Calculated properties

gaseous pyrrole⁺, doublet, cation of: pyrrole
functional: ωB97X-D3(BJ)
Hirshfeld q_min(CH): 0.12 e
most positive Hirshfeld charge on a single CH group: 0.28 e
Hirshfeld charge of the NH group: 0.19 e
Hirshfeld spin population per CH group (minimum value): 0.1
max Hirshfeld ρ_spin on one CH group: 0.40
spin population (Hirshfeld) of the NH moiety: 0.01